First-principles data

niobium chromium nitride (Nb4CrN5) (#139), (110) facet, 8.6 Å thick film by DFT-PBEsol (remark: not the ground state; doubtful) => magnetic moment 0.3 μ_B/atom